[optB88-vdW] La2Rh4NiPtB2 (space group I4/mmm, #139): volume = 16 Å³/atom
[HSEsol] Zr2MoAu (space group P4/mmm, #123): computed band gap = 0.0 eV